Calculated properties

Task: estimate the harmonic transition-state theory on RPBE//rev-vdW-DF2 result for the reaction CH2C(O)CHC(C)O* + O* → CHC(O)CHC(C)O* + OH* on the Rh(211) surface.
Answer: log10 of the forward rate constant in s⁻¹ at 200 °C, per site at unit coverages -6.7, log10 of the forward rate constant in s⁻¹ at 300 °C, per site at unit coverages -3.3, log10 of the forward rate constant in s⁻¹ at 400 °C, per site at unit coverages -0.8 and log10 kb (s⁻¹ per site, unit coverages) at 300 °C -1.4

Q: What does harmonic transition-state theory on RPBE//rev-vdW-DF2 give for the reaction Al(C2H5)2Cl* → Al(C2H5)Cl* + C2H5* on Al-terminated θ-CuAl2(001)?
A: The base-10 logarithm of the forward reaction rate constant in s⁻¹ at 200 °C is 6.4, the base-10 logarithm of the forward reaction rate constant in s⁻¹ at 300 °C is 7.3, the base-10 logarithm of the forward reaction rate constant in s⁻¹ at 400 °C is 7.9, the log10 kb (s⁻¹ per site, unit coverages) at 300 °C is 5.1 and the log10 of the reactive sticking coefficient at 300 °C is -6.3.

Task: estimate the harmonic transition-state theory on optB88-vdW//rev-vdW-DF2 result for the reaction CH3C(O)CHC(CH2)O* + O* → CH2C(O)CHC(CH2)O* + OH* on Pt(111) (remark: the same calculation in rev-vdW-DF2 missed its lab check on barriers; the barrier may be too low, as DFT didn't follow the whole path).
Answer: log10 of the forward rate constant in s⁻¹ at 200 °C, per site at unit coverages 2.4, log10 of the forward rate constant in s⁻¹ at 300 °C, per site at unit coverages 4.0, log10 of the forward rate constant in s⁻¹ at 400 °C, per site at unit coverages 5.2 and log10 kb (s⁻¹ per site, unit coverages) at 300 °C 4.8

Q: What does harmonic transition-state theory on rev-vdW-DF2 give for the reaction CHCO* → CH* + CO* on Mo(321) (remark: this method missed its lab check on barriers; the saddle has no imaginary mode on a rigid slab)?
A: The base-10 logarithm of the forward reaction rate constant in s⁻¹ at 200 °C is 4.7, the base-10 logarithm of the forward reaction rate constant in s⁻¹ at 300 °C is 6.3, the base-10 logarithm of the forward reaction rate constant in s⁻¹ at 400 °C is 7.3 and the log10 kb (s⁻¹ per site, unit coverages) at 300 °C is 4.4.

Q: What does harmonic transition-state theory on rev-vdW-DF2 give for decomposition of H2* to 2 H* on Al-terminated RuAl(100) (remark: this method missed its lab check on barriers)?
A: The base-10 logarithm of the forward reaction rate constant in s⁻¹ at 200 °C is 1.5, the base-10 logarithm of the forward reaction rate constant in s⁻¹ at 300 °C is 2.9, the base-10 logarithm of the forward reaction rate constant in s⁻¹ at 400 °C is 3.9, the log10 kb (s⁻¹ per site, unit coverages) at 300 °C is 2.8 and the log10 of the reactive sticking coefficient at 300 °C is -8.8.

Task: estimate the harmonic transition-state theory on rev-vdW-DF2 result for CH3OH* -> CH3O* + H* on γ-TiAl(110) with Al termination (remark: this method missed its lab check on barriers).
Answer: base-10 logarithm of the forward reaction rate constant in s⁻¹ at 200 °C 11.0, base-10 logarithm of the forward reaction rate constant in s⁻¹ at 300 °C 11.3, base-10 logarithm of the forward reaction rate constant in s⁻¹ at 400 °C 11.6, log10 kb (s⁻¹ per site, unit coverages) at 300 °C 0.0 and log10 of the reactive sticking coefficient at 300 °C 0.0

Task: estimate the harmonic transition-state theory on optB88-vdW//rev-vdW-DF2 result for CH2CHC* → CHCHC* + H* on Ru(10-11) (remark: the same calculation in rev-vdW-DF2 missed its lab check on barriers).
Answer: base-10 logarithm of the forward reaction rate constant in s⁻¹ at 200 °C 10.3, base-10 logarithm of the forward reaction rate constant in s⁻¹ at 300 °C 10.8, base-10 logarithm of the forward reaction rate constant in s⁻¹ at 400 °C 11.1 and log10 kb (s⁻¹ per site, unit coverages) at 300 °C 7.3

Q: What does harmonic transition-state theory on RPBE//rev-vdW-DF2 give for the reaction POF3* → PF2O* + F* on Ir(111) (remark: the reactant is unbound in this method, so this means little)?
A: The base-10 logarithm of the forward reaction rate constant in s⁻¹ at 200 °C is 8.8, the base-10 logarithm of the forward reaction rate constant in s⁻¹ at 300 °C is 9.5 and the base-10 logarithm of the forward reaction rate constant in s⁻¹ at 400 °C is 10.0.

Task: estimate the harmonic transition-state theory on rev-vdW-DF2 result for CHCHCHCHCHC(a) → CHCHCH(a) + CHCHC(a) at the Si-terminated MoSi2(112) surface, tetragonal polymorph (remark: this method missed its lab check on barriers).
Answer: base-10 logarithm of the forward reaction rate constant in s⁻¹ at 200 °C -2.0, base-10 logarithm of the forward reaction rate constant in s⁻¹ at 300 °C 0.6, base-10 logarithm of the forward reaction rate constant in s⁻¹ at 400 °C 2.4 and log10 kb (s⁻¹ per site, unit coverages) at 300 °C -0.3

Task: estimate the harmonic transition-state theory on optB88-vdW//rev-vdW-DF2 result for the surface step RuI3(ads) → RuI2(ads) + I(ads) on CsCl-structured RuSi(110) with mixed Ru/Si termination (remark: the same calculation in rev-vdW-DF2 missed its lab check on barriers).
Answer: base-10 logarithm of the forward reaction rate constant in s⁻¹ at 200 °C 10.9, base-10 logarithm of the forward reaction rate constant in s⁻¹ at 300 °C 11.2, base-10 logarithm of the forward reaction rate constant in s⁻¹ at 400 °C 11.4 and log10 kb (s⁻¹ per site, unit coverages) at 300 °C 10.6

Q: What does harmonic transition-state theory on rev-vdW-DF2 give for CH3C(C)NC(CH3)NC(CH2)CH2* → CH3C(N)NC(CH2)CH2* + CH3CC* on Cu(111) (remark: this method missed its lab check on barriers)?
A: The base-10 logarithm of the forward reaction rate constant in s⁻¹ at 200 °C is 3.2, the base-10 logarithm of the forward reaction rate constant in s⁻¹ at 300 °C is 5.0, the base-10 logarithm of the forward reaction rate constant in s⁻¹ at 400 °C is 6.3 and the log10 kb (s⁻¹ per site, unit coverages) at 300 °C is 4.4.

Task: estimate the harmonic transition-state theory on rev-vdW-DF2 result for the reaction TiI4* + AlI2* → AlI3* + TiI3* on Al-terminated Al3Ti(110) (remark: this method missed its lab check on barriers; close to its periodic image, so may depend on the cell's size; further bonds break past the saddle).
Answer: log10 of the forward rate constant in s⁻¹ at 200 °C, per site at unit coverages 10.1, log10 of the forward rate constant in s⁻¹ at 300 °C, per site at unit coverages 10.5, log10 of the forward rate constant in s⁻¹ at 400 °C, per site at unit coverages 10.8 and log10 kb (s⁻¹ per site, unit coverages) at 300 °C 9.3

Task: estimate the harmonic transition-state theory on r2SCAN+rVV10//rev-vdW-DF2 result for the elementary step CH3CH(CH3)NCCHN* → CH3C(CH3)NCCHN* + H* at the Co/Si-terminated (100) surface of CoSi (remark: the same calculation in rev-vdW-DF2 missed its lab check on barriers; the slab's lower magnetic state isn't used).
Answer: base-10 logarithm of the forward reaction rate constant in s⁻¹ at 200 °C 3.5, base-10 logarithm of the forward reaction rate constant in s⁻¹ at 300 °C 5.1, base-10 logarithm of the forward reaction rate constant in s⁻¹ at 400 °C 6.2 and log10 kb (s⁻¹ per site, unit coverages) at 300 °C 8.7

Task: estimate the harmonic transition-state theory on RPBE//rev-vdW-DF2 result for Ta(CH3)2Cl_ads → Ta(CH3)2_ads + Cl_ads on aluminum-terminated Al3Ta(110).
Answer: base-10 logarithm of the forward reaction rate constant in s⁻¹ at 200 °C 9.0, base-10 logarithm of the forward reaction rate constant in s⁻¹ at 300 °C 9.8, base-10 logarithm of the forward reaction rate constant in s⁻¹ at 400 °C 10.3 and log10 kb (s⁻¹ per site, unit coverages) at 300 °C 8.1

Task: estimate the harmonic transition-state theory on rev-vdW-DF2 result for CH2N_ads → HCN_ads + H_ads on silicon-terminated CoSi2(111) (remark: this method missed its lab check on barriers).
Answer: base-10 logarithm of the forward reaction rate constant in s⁻¹ at 200 °C 1.5, base-10 logarithm of the forward reaction rate constant in s⁻¹ at 300 °C 3.5, base-10 logarithm of the forward reaction rate constant in s⁻¹ at 400 °C 4.9 and log10 kb (s⁻¹ per site, unit coverages) at 300 °C 4.6

Task: estimate the harmonic transition-state theory on r2SCAN+rVV10//rev-vdW-DF2 result for NH* → H* + N* on the Si-terminated IrSi(011) surface (b < a < c setting) (remark: the same calculation in rev-vdW-DF2 missed its lab check on barriers).
Answer: base-10 logarithm of the forward reaction rate constant in s⁻¹ at 200 °C -2.6, base-10 logarithm of the forward reaction rate constant in s⁻¹ at 300 °C 0.2, base-10 logarithm of the forward reaction rate constant in s⁻¹ at 400 °C 2.1 and log10 kb (s⁻¹ per site, unit coverages) at 300 °C 6.0

Task: estimate the harmonic transition-state theory on rev-vdW-DF2 result for CH3NC(CH2)NCH3_ads → CH3NC(CH2)NCH2_ads + H_ads on silicon-terminated NiSi2(111) (remark: this method missed its lab check on barriers; the barrier may be too low, as DFT didn't follow the whole path).
Answer: base-10 logarithm of the forward reaction rate constant in s⁻¹ at 200 °C 2.2, base-10 logarithm of the forward reaction rate constant in s⁻¹ at 300 °C 4.1, base-10 logarithm of the forward reaction rate constant in s⁻¹ at 400 °C 5.5 and log10 kb (s⁻¹ per site, unit coverages) at 300 °C 6.6

Task: estimate the harmonic transition-state theory on RPBE//rev-vdW-DF2 result for the reaction HI* → H* + I* on Si-terminated Mo3Si(110).
Answer: base-10 logarithm of the forward reaction rate constant in s⁻¹ at 200 °C 11.9, base-10 logarithm of the forward reaction rate constant in s⁻¹ at 300 °C 12.1, base-10 logarithm of the forward reaction rate constant in s⁻¹ at 400 °C 12.2, log10 kb (s⁻¹ per site, unit coverages) at 300 °C 5.1 and log10 of the reactive sticking coefficient at 300 °C -2.9

Task: estimate the harmonic transition-state theory on r2SCAN+rVV10//rev-vdW-DF2 result for the surface reaction AlI(ads) + H(ads) → Al(ads) + HI(ads) on Al/Ir-terminated IrAl(110) (remark: the same calculation in rev-vdW-DF2 missed its lab check on barriers; probably too high; only an estimate, as no saddle converged).
Answer: log10 of the forward rate constant in s⁻¹ at 200 °C, per site at unit coverages -15.7, log10 of the forward rate constant in s⁻¹ at 300 °C, per site at unit coverages -10.5, log10 of the forward rate constant in s⁻¹ at 400 °C, per site at unit coverages -6.9 and log10 kb (s⁻¹ per site, unit coverages) at 300 °C 8.7

Q: What does harmonic transition-state theory on rev-vdW-DF2 give for the reaction Nb(CH3)3Cl2* → Nb(CH2)(CH3)2Cl2* + H* on Si-terminated NbSi2(10-12) (remark: this method missed its lab check on barriers; the barrier may be too low, as DFT didn't follow the whole path)?
A: The base-10 logarithm of the forward reaction rate constant in s⁻¹ at 200 °C is 9.0, the base-10 logarithm of the forward reaction rate constant in s⁻¹ at 300 °C is 9.7, the base-10 logarithm of the forward reaction rate constant in s⁻¹ at 400 °C is 10.2 and the log10 of the reactive sticking coefficient at 300 °C is 0.0.

Q: What does harmonic transition-state theory on RPBE//rev-vdW-DF2 give for Ta(cyclo[CCHCHCHCH])* → Ta* + cyclo[CCHCHCHCH]* on Si-terminated TaSi2(10-12)?
A: The base-10 logarithm of the forward reaction rate constant in s⁻¹ at 200 °C is -19.1, the base-10 logarithm of the forward reaction rate constant in s⁻¹ at 300 °C is -13.4, the base-10 logarithm of the forward reaction rate constant in s⁻¹ at 400 °C is -9.3 and the log10 kb (s⁻¹ per site, unit coverages) at 300 °C is 4.6.

Q: What does harmonic transition-state theory on rev-vdW-DF2 give for OH* → H* + O* on the Si-terminated C49-TiSi2(021) surface (a < c < b) (remark: this method missed its lab check on barriers)?
A: The base-10 logarithm of the forward reaction rate constant in s⁻¹ at 200 °C is 5.5, the base-10 logarithm of the forward reaction rate constant in s⁻¹ at 300 °C is 6.8, the base-10 logarithm of the forward reaction rate constant in s⁻¹ at 400 °C is 7.7 and the log10 kb (s⁻¹ per site, unit coverages) at 300 °C is 2.5.

Task: estimate the harmonic transition-state theory on RPBE//rev-vdW-DF2 result for the reaction cyclo[CCHCHCHCHCH]* → cyclo[CCCHCHCHCH]* + H* on Si-terminated TiSi(210) (axes b < c < a).
Answer: base-10 logarithm of the forward reaction rate constant in s⁻¹ at 200 °C 4.6, base-10 logarithm of the forward reaction rate constant in s⁻¹ at 300 °C 6.1, base-10 logarithm of the forward reaction rate constant in s⁻¹ at 400 °C 7.2 and log10 kb (s⁻¹ per site, unit coverages) at 300 °C 8.9

Task: estimate the harmonic transition-state theory on optB88-vdW//rev-vdW-DF2 result for the reaction Ta(NH)Cl2* → Ta(NH)Cl* + Cl* on N-terminated ε-TaN(10-11) (remark: the same calculation in rev-vdW-DF2 missed its lab check on barriers; the barrier may be far too high, as the path may not begin at the reactant's lowest pose).
Answer: base-10 logarithm of the forward reaction rate constant in s⁻¹ at 200 °C 5.6, base-10 logarithm of the forward reaction rate constant in s⁻¹ at 300 °C 6.9, base-10 logarithm of the forward reaction rate constant in s⁻¹ at 400 °C 7.8 and log10 kb (s⁻¹ per site, unit coverages) at 300 °C 5.5